compound	symmetry	functional	Bi³⁺ Stokes shift [eV]
CaAl2O4	P21/m	r2SCAN with spin-orbit coupling, ΔSCF	0.77